Simulation summary

Task: estimate the ωB97X-D3(BJ) result for the gas-phase reaction HfCpCl3 + HOSiH2OSiH2OH → Hf(OSiH2OSiH2OH)CpCl2 + HCl (second reactant: a molecular model of a pair of neighbouring silanols; surface modeled: silica).
Answer: Hf-O distance (new bond, first product) 1.93 angstrom, Mayer bond order of the new Hf-O bond in the first product 1.03, partial atomic charge (Hirshfeld) on Hf in product 1 0.64 e, r_H–Cl (new bond in product 2) 1.28 angstrom and Mayer bond order of the second product's new hydrogen–chlorine bond 0.99

Q: What does r²SCAN on r²SCAN+rVV10 geometries give for a slab model of the antipolar orthorhombic Pbca ZrO2 (100) surface (free-standing, 6 cation layers) (hkl in the 10.1 × 5.3 × 5.1 Å cell setting, 2 H2O/27 Å² adsorbed on each face) (remark: not checked against measurements; sensitive to the arrangement of H)?
A: The absolute vacuum-level difference between the two surfaces is 0.00 eV.

Task: estimate the CCSD(T)//ωB97X-D3(BJ) result for gaseous SbO2Br (name: bromodioxoantimony) (remark: not checked against measurements).
Answer: vertical ionization energy 11.27 eV, first adiabatic ionization energy 10.77 eV, vertical electron affinity (VEA) 1.91 eV, electron affinity E(optimized neutral) − E(optimized anion) 3.29 eV and anion vertical electron detachment energy (VEDE) 4.24 eV

Q: What does RPBE//rev-vdW-DF2 give for *AlH(CH3)2F → *AlH(CH3)2 + *F on Al3Ti(110) (Al-terminated)?
A: The ETS − EIS, with the adsorbed reactant as initial state is 0.71 eV.

Task: estimate the r²SCAN-D4//ωB97X-D3(BJ) result for gaseous thiophene (remark: this method's mean absolute error is over its lab check's limit).
Answer: vertical ionization energy 8.87 eV

Q: What does r²SCAN+rVV10 on r²SCAN geometries give for one impact of a neutral 36 eV Ar atom on graphite (0001) substrate (incident along the normal, aimed at a point 0.1 Å from the highest C atom, on a line that passes 0.10 Å from C at the top and 1.36 Å from C at the top, slab at 0 K, at the moment of the greatest force on the projectile) (remark: not checked against measurements; one trajectory, not a mean)?
A: The relative potential energy (reference: substrate at rest, projectile far from the surface) is 18.17 eV.

Q: What does r2SCAN give for a Ge substitutional on N in α-GaN (total magnetization (μB): 2 for q = +3, 3 for q = +2) (remark: one charge is never the lowest (negative U); the same atoms are lower as another defect; the spin is unsure; one charge would lose its carrier to a band)?
A: The ΔQ (+3/+2) is 7.94 amu^½ Å and the largest shift in atomic position between the relaxed +3 and +2 charge states is 0.66 angstrom.

Task: estimate the harmonic transition-state theory on rev-vdW-DF2 result for CHCHCHCHCHCHCCH(ads) → CHCHCHCHCCH(ads) + C2H2(ads) on Al-terminated theta-CuAl2(001) (remark: this method missed its lab check on barriers; the surface itself rearranges).
Answer: log10 k_fwd (s⁻¹) at 200 °C -3.1, log10 k_fwd (s⁻¹) at 300 °C -0.1, log10 k_fwd (s⁻¹) at 400 °C 2.0 and log10(k_rev/s⁻¹) at 300 °C, per site at unit coverages -0.1

Q: What does RPBE//r²SCAN+rVV10 give for the reaction O-SiMe3* + ZrCp(NMe2)3 → O-Zr(C5H5)(NMe2)2* + SiMe3(NMe2) (inhibitor's displacement; following O-H* + SiMe3(NMe2) → O-SiMe3* + HNMe2; the grafted Si is bonded to one O of the surface) on α-cristobalite SiO2(101) with single silanols (one OH per surface Si) at 4.9 per nm² (slab model with a 1.63 nm² lateral cell) (remark: not checked against measurements; a lower path may exist)?
A: The forward reaction barrier from the adsorbed state is 2.77 eV, the ETS − E(separated reactants) is 3.29 eV and the reverse activation barrier measured from the adsorbed final state is 0.66 eV.

Task: estimate the CCSD(T)//ωB97X-D3(BJ) result for the gas-phase ion-pair formation e⁻ + TiMeCl → TiCl⁺ + CH3⁻ + e⁻ (remark: not checked against measurements).
Answer: thermochemical threshold at 0 K 9.79 eV

Q: What does rev-vdW-DF2 give for an ordered monolayer of the phosphonic acid C10H6F17O3P (R-PO(OH)2 → RPO3H* + ½ H2, R = 1H,1H,2H,2H-perfluorodecyl) on bare Mo(110) (2.38 molecules per nm², 1 per cell) (remark: not checked against measurements)?
A: The grafting energy per molecule from the vapour onto the ungrafted surface (favourable when negative) is -3.27 eV, the SAM formation energy per area vs the unfunctionalized surface and gas-phase precursor (favorable when negative) is -7.8 eV/nm² and the φ (uncoated substrate) is 4.84 eV.

Q: What does r²SCAN+rVV10 give for a surface Ir atom (bonded to 9 Ir, and to O of the adsorbate; 1.2 Å below the adsorbate-free surface's top heavy atom) beside intact adsorbed H2O on Ir(111), with a quarter layer of O in fcc hollows (2×2) (coverage 0.98 per nm²)?
A: The d_min(Ir–Ir) is 2.69 angstrom, the longest Ir–Ir bond length is 2.73 angstrom and the Ir–O bond length to the adsorbate is 2.23 angstrom.